Calculated properties

Within transition-state theory on optB88-vdW//r2SCAN+rVV10, tetrakis(dimethylamido)zirconium adsorbed on a full inhibitor layer of butanethiol (bound by BuSH → C4H9S* + ½ H2; 5.6 per nm²), less one molecule per cell, on bare TiN(100) (1.78 nm² cell, gas at 10 Pa) (remark: not checked against measurements; its electronic state is in doubt; the reference layer relaxed to a lower form; with estimated vibrations) is found to have a log10 of the equilibrium fractional coverage by the intact molecule at 250 °C, ignoring reactions of -7.8.

MoCl5 adsorbed on a full inhibitor layer of methanesulfonic acid (bound by MeSO3H → CH3SO3* + ½ H2; 6.1 per nm²), less one molecule per cell, on bare W(110) (1.48 nm² cell, gas at 10 Pa) was studied in transition-state theory on rev-vdW-DF2//r2SCAN+rVV10 (remark: not checked against measurements; with estimated vibrations), where its log10 of the equilibrium fractional coverage by the intact molecule at 400 °C, ignoring reactions equals -1.2.

Within transition-state theory on r2SCAN+rVV10, bis(ethylbenzene)molybdenum adsorbed on a full inhibitor layer of acetylacetone (enol) (bound by Hacac → C5H7O2* + ½ H2; 3.3 per nm²), less one molecule per cell, on clean Mo(110) (1.54 nm² cell, gas at 10 Pa) (remark: not checked against measurements; with estimated vibrations) is found to have a log10 of the equilibrium fractional coverage by the intact molecule at 250 °C, ignoring reactions of -6.4.

Within transition-state theory on HSE06-D3(BJ)//r2SCAN+rVV10, tetrakis(ethylmethylamido)hafnium adsorbed on a full inhibitor layer of bis(dimethylamino)dimethylsilane (bound by SiMe2(NMe2)2 + H* → SiC4H12N* + C2H7N; 2.1 per nm²) on amorphous SiO2 with 4.1 OH per nm² (1.45 nm² cell, gas at 10 Pa) (remark: not checked against measurements; one patch of a glass that a learned potential made; the slab has a lower form; with estimated vibrations) is found to have a log10 of the equilibrium fractional coverage by the intact molecule at 250 °C, ignoring reactions of -9.2.

(cyclopentadienyl)tris(dimethylamido)hafnium adsorbed on a full inhibitor layer of isopropanol (bound by iPrOH + OH* → C3H7O* + H2O; 5.0 per nm²), less one molecule per cell, on a-HfO₂ with a surface OH coverage of 6.7 per nm² (1.19 nm² cell, gas at 10 Pa) was studied in transition-state theory on optB88-vdW//r2SCAN+rVV10 (remark: not checked against measurements; one patch of a glass that a learned potential made; with estimated vibrations), where its log10 of the equilibrium fractional coverage by the intact molecule at 250 °C, ignoring reactions equals -7.0.

HfCl4 adsorbed on a full inhibitor layer of pyrrole (bound by pyrrole → C4H4N* + ½ H2; 4.0 per nm²) on clean Cu(111) (1.48 nm² cell, gas at 10 Pa) was studied in transition-state theory on optB88-vdW//r2SCAN+rVV10 (remark: not checked against measurements; the inhibitors move aside, over an unknown barrier; with estimated vibrations), where its log10 of the equilibrium fractional coverage by the intact molecule at 250 °C, ignoring reactions equals -2.5.

Mo(CO)6 adsorbed on a full inhibitor layer of 2,2,6,6-tetramethyl-3,5-heptanedione (enol) (bound by Hthd + OH* → C11H19O2* + H2O; 1.8 per nm²), less one molecule per cell, on a-Al₂O₃ with a surface OH coverage of 7.2 per nm² (1.11 nm² cell, gas at 10 Pa) was studied in transition-state theory on r2SCAN+rVV10 (remark: not checked against measurements; one patch of a glass that a learned potential made; the slab has a lower form; with estimated vibrations), where its log10 of the equilibrium fractional coverage by the intact molecule at 250 °C, ignoring reactions equals -6.1.

Bis(cyclopentadienyl)dihydridomolybdenum adsorbed on clean Co(0001) (0.84 nm² cell, gas at 10 Pa) was studied in transition-state theory on optB88-vdW//r2SCAN+rVV10 (remark: not checked against measurements; crowded by its periodic images; the adsorbed molecule has a nearly broken bond), where its log10 of the equilibrium fractional coverage by the intact molecule at 250 °C, ignoring reactions equals 0.0.

Within transition-state theory on rev-vdW-DF2//r2SCAN+rVV10, HfCl4 adsorbed on a full inhibitor layer of hexafluoroacetylacetone (enol) (bound by Hhfac + NH2* → C5HO2F6* + NH3; 1.7 per nm²) on a-Si₃N₄ surface bearing 4.3 NH₂ groups and 4.3 NH groups per nm² (1.16 nm² cell, gas at 10 Pa) (remark: not checked against measurements; one patch of a glass that a learned potential made; the slab has a lower form; with estimated vibrations) is found to have a log10 of the equilibrium fractional coverage by the intact molecule at 250 °C, ignoring reactions of -9.4.

Within transition-state theory on rev-vdW-DF2//r2SCAN+rVV10, methoxo(methyl)bis(methylcyclopentadienyl)hafnium adsorbed on a full inhibitor layer of acetylacetone (enol) (bound by Hacac → C5H7O2* + ½ H2; 2.5 per nm²) on bare Ru(0001) (1.57 nm² cell, gas at 10 Pa) (remark: not checked against measurements; with estimated vibrations) is found to have a log10 of the equilibrium fractional coverage by the intact molecule at 250 °C, ignoring reactions of -7.5.

Within transition-state theory on optB88-vdW//r2SCAN+rVV10, GeH4 adsorbed on Si(100) (2×1) reconstructed surface with every dimer atom capped by one Cl (1.18 nm² cell, gas at 10 Pa) (remark: not checked against measurements) is found to have a log10 of the equilibrium fractional coverage by the intact molecule at 250 °C, ignoring reactions of -8.0.

Trichloro(cyclopentadienyl)hafnium adsorbed on amorphous Ta2O5 with 4.7 OH per nm² (1.27 nm² cell, gas at 10 Pa) was studied in transition-state theory on optB88-vdW//r2SCAN+rVV10 (remark: not checked against measurements; includes a surface proton's move; one patch of a glass that a learned potential made; the slab has a lower form), where its log10 of the equilibrium fractional coverage by the intact molecule at 250 °C, ignoring reactions equals 0.0.